Calculated properties

r2SCAN meta-GGA run on Al2O3 (R-3c), corundum-type structure, in biaxial tension in (0001), equal strains in the plane, free along its normal finished: out-of-plane strain at 0.8% biaxial strain = -0.4 %, out-of-plane strain at 2% biaxial strain = -0.9 %, out-of-plane strain at 4% biaxial strain = -1.8 %, out-of-plane strain at 6% biaxial strain = -2.6 %, out-of-plane strain at 8% biaxial strain = -3.4 %, out-of-plane strain at 10% biaxial strain = -4.1 %
r2SCAN meta-GGA run on ruthenium monoaluminide (Pm3̄m), under (123)[1̄1̄1] shear, all other stress components relaxed finished: ε⊥ (normal to the slip plane) at shear strain γ = 1.4% = 0.1 %, ε⊥ (normal to the slip plane) at shear strain γ = 3.5% = 0.3 %, ε⊥ (normal to the slip plane) at shear strain γ = 7% = 0.7 %, ε⊥ (normal to the slip plane) at shear strain γ = 10.5% = 1.2 %, ε⊥ (normal to the slip plane) at shear strain γ = 14% = 1.8 %, ε⊥ (normal to the slip plane) at shear strain γ = 17.5% = 2.4 %
r2SCAN meta-GGA run on CoSi2 (Fm-3m), fluorite-type structure, in shear on (111) along [-1-12], other stresses relaxed (remark: past the peak, where the crystal may have given way; past the first instability in r2SCAN) finished: ε⊥ (normal to the slip plane) at shear strain γ = 42.9% = -8.8 %
r2SCAN meta-GGA run on Ge (Fd-3m), ordered alloy with Si on 1 of 8 Ge sites, neutral Ge7Si cell of symmetry P-43m, in shear on (111) along [11-2], other stresses relaxed finished: ε⊥ (normal to the slip plane) at shear strain γ = 21% = 0.4 %, ε⊥ (normal to the slip plane) at shear strain γ = 24.5% = 0.3 %, ε⊥ (normal to the slip plane) at shear strain γ = 28% = 0.1 %, ε⊥ (normal to the slip plane) at shear strain γ = 29.8% = 0.1 %, ε⊥ (normal to the slip plane) at shear strain γ = 31.5% = 0.0 %, ε⊥ (normal to the slip plane) at shear strain γ = 33.2% = -0.1 %
r2SCAN meta-GGA run on elemental silicon (Fd3̄m), periodically ordered alloy containing 1 Sb_Si per 16 Si lattice sites, charge-neutral Si₁₅Sb cell with F4̄3m symmetry, sheared on the (111) plane in the [112̄] direction, remaining stresses relaxed to zero finished: ε⊥ (normal to the slip plane) at shear strain γ = 1.4% = 0.0 %, ε⊥ (normal to the slip plane) at shear strain γ = 3.5% = 0.1 %, ε⊥ (normal to the slip plane) at shear strain γ = 7% = 0.3 %, ε⊥ (normal to the slip plane) at shear strain γ = 10.5% = 0.6 %, ε⊥ (normal to the slip plane) at shear strain γ = 14% = 0.7 %, ε⊥ (normal to the slip plane) at shear strain γ = 17.5% = 0.8 %
r2SCAN meta-GGA run on indium monophosphide (F4̄3m), under (110)[11̄0] shear, all other stress components relaxed finished: ε⊥ (normal to the slip plane) at shear strain γ = 1.4% = 0.0 %, ε⊥ (normal to the slip plane) at shear strain γ = 3.5% = -0.1 %, ε⊥ (normal to the slip plane) at shear strain γ = 7% = -0.3 %, ε⊥ (normal to the slip plane) at shear strain γ = 10.5% = -0.7 %, ε⊥ (normal to the slip plane) at shear strain γ = 14% = -1.2 %, ε⊥ (normal to the slip plane) at shear strain γ = 17.5% = -1.8 %
r2SCAN meta-GGA run on Cu (Fm-3m), in shear on (001) along [100], other stresses relaxed finished: ε⊥ (normal to the slip plane) at shear strain γ = 1.4% = 0.1 %, ε⊥ (normal to the slip plane) at shear strain γ = 3.5% = 0.4 %, ε⊥ (normal to the slip plane) at shear strain γ = 7% = 1.5 %, ε⊥ (normal to the slip plane) at shear strain γ = 8.8% = 2.2 %, ε⊥ (normal to the slip plane) at shear strain γ = 10.5% = 3.0 %, ε⊥ (normal to the slip plane) at shear strain γ = 11.2% = 3.4 %
r2SCAN meta-GGA run on aluminium nitride (P6₃mc), WZ, (101̄0)[1̄21̄0] shear loading, other σij = 0 finished: ε⊥ (normal to the slip plane) at shear strain γ = 1.4% = 0.0 %, ε⊥ (normal to the slip plane) at shear strain γ = 3.5% = 0.1 %, ε⊥ (normal to the slip plane) at shear strain γ = 7% = 0.5 %, ε⊥ (normal to the slip plane) at shear strain γ = 10.5% = 1.0 %, ε⊥ (normal to the slip plane) at shear strain γ = 14% = 1.6 %, ε⊥ (normal to the slip plane) at shear strain γ = 17.5% = 2.2 %
r2SCAN meta-GGA run on zirconium boride (P6/mmm), AlB₂ structure, sheared on the (112̄0) plane in the [0001] direction, all other stresses zero finished: ε⊥ (normal to the slip plane) at shear strain γ = 1.4% = 0.0 %, ε⊥ (normal to the slip plane) at shear strain γ = 3.5% = 0.1 %, ε⊥ (normal to the slip plane) at shear strain γ = 7% = 0.4 %, ε⊥ (normal to the slip plane) at shear strain γ = 10.5% = 0.8 %, ε⊥ (normal to the slip plane) at shear strain γ = 14% = 1.4 %, ε⊥ (normal to the slip plane) at shear strain γ = 17.5% = 2.4 %
r2SCAN meta-GGA run on carborundum (F4̄3m), under (111)[112̄] shear, all other stress components relaxed finished: ε⊥ (normal to the slip plane) at shear strain γ = 1.4% = 0.0 %, ε⊥ (normal to the slip plane) at shear strain γ = 3.5% = 0.0 %, ε⊥ (normal to the slip plane) at shear strain γ = 7% = 0.1 %, ε⊥ (normal to the slip plane) at shear strain γ = 10.5% = 0.1 %, ε⊥ (normal to the slip plane) at shear strain γ = 14% = 0.1 %, ε⊥ (normal to the slip plane) at shear strain γ = 17.5% = 0.0 %
r2SCAN meta-GGA run on carbon (Fd3̄m), under (111)[1̄1̄2] shear, all other stress components relaxed finished: ε⊥ (normal to the slip plane) at shear strain γ = 1.4% = 0.0 %, ε⊥ (normal to the slip plane) at shear strain γ = 3.5% = 0.1 %, ε⊥ (normal to the slip plane) at shear strain γ = 7% = 0.2 %, ε⊥ (normal to the slip plane) at shear strain γ = 10.5% = 0.6 %, ε⊥ (normal to the slip plane) at shear strain γ = 14% = 1.1 %, ε⊥ (normal to the slip plane) at shear strain γ = 17.5% = 1.7 %
r2SCAN meta-GGA run on elemental tantalum (Im3̄m), under (112)[111̄] shear, all other stress components relaxed finished: ε⊥ (normal to the slip plane) at shear strain γ = 11.4% = -1.2 %, ε⊥ (normal to the slip plane) at shear strain γ = 12.2% = -1.3 %, ε⊥ (normal to the slip plane) at shear strain γ = 14% = -1.4 %, ε⊥ (normal to the slip plane) at shear strain γ = 17.5% = -1.2 %, ε⊥ (normal to the slip plane) at shear strain γ = 21% = -0.5 %, ε⊥ (normal to the slip plane) at shear strain γ = 24.5% = 0.6 %
r2SCAN meta-GGA run on TaN (Fm-3m), in shear on (111) along [11-2], other stresses relaxed (remark: in r2SCAN the structure is unstable, or nearly so, even before it's strained) finished: ε⊥ (normal to the slip plane) at shear strain γ = 1.4% = 0.0 %, ε⊥ (normal to the slip plane) at shear strain γ = 3.5% = 0.0 %, ε⊥ (normal to the slip plane) at shear strain γ = 7% = 0.4 %, ε⊥ (normal to the slip plane) at shear strain γ = 8.8% = 0.9 %, ε⊥ (normal to the slip plane) at shear strain γ = 9.6% = 1.3 %, ε⊥ (normal to the slip plane) at shear strain γ = 10.5% = 1.9 %
r2SCAN meta-GGA run on aluminium (Fm3̄m), (111)[112̄] shear test under a steady hydrostatic tensile preload of 2 GPa, otherwise free to deform, stress and strain zeroed after preloading finished: ε⊥ (normal to the slip plane) at shear strain γ = 1.4% = 0.0 %, ε⊥ (normal to the slip plane) at shear strain γ = 3.5% = 0.1 %, ε⊥ (normal to the slip plane) at shear strain γ = 7% = 0.5 %, ε⊥ (normal to the slip plane) at shear strain γ = 10.5% = 1.0 %, ε⊥ (normal to the slip plane) at shear strain γ = 14% = 1.7 %
r2SCAN meta-GGA run on moly disilicide (I4/mmm), C11b-type, sheared along [100] on the (001) plane, remaining stresses relaxed to zero finished: ε⊥ (normal to the slip plane) at shear strain γ = 21% = 2.0 %, ε⊥ (normal to the slip plane) at shear strain γ = 23.2% = 2.7 %, ε⊥ (normal to the slip plane) at shear strain γ = 23.9% = 3.0 %, ε⊥ (normal to the slip plane) at shear strain γ = 24.5% = 3.4 %, ε⊥ (normal to the slip plane) at shear strain γ = 25.4% = 3.8 %, ε⊥ (normal to the slip plane) at shear strain γ = 26.2% = 4.6 %
r2SCAN meta-GGA run on trisilicon tetranitride (P6₃/m), β-Si₃N₄ structure, (011̄0)[0001] shear, other stress components relaxed finished: ε⊥ (normal to the slip plane) at shear strain γ = 21% = -0.5 %, ε⊥ (normal to the slip plane) at shear strain γ = 23.1% = -0.6 %, ε⊥ (normal to the slip plane) at shear strain γ = 23.8% = -0.7 %, ε⊥ (normal to the slip plane) at shear strain γ = 24.5% = -0.7 %, ε⊥ (normal to the slip plane) at shear strain γ = 24.9% = -0.7 %